Computed values

Ca2HfTe4 (calcium hafnium telluride) in Cmmm
functional: r²SCAN+rVV10
E_form: -1.5 eV atom⁻¹

Ni2TiO4 in I4/mmm
functional: r²SCAN+U
magnetic moment per atom: 0.0 μB per atom

intermetallic Ti2Al3 in P4/m
functional: r²SCAN
mass density: 3.69 g cm⁻³
energy relative to competing phases: 1 meV/atom
cohesive energy: 4.49 eV atom⁻¹
total DOS at the Fermi energy: 0.59 per eV per atom

CuMnVO5 in C2/c
functional: r²SCAN
E_form: -1.9 eV atom⁻¹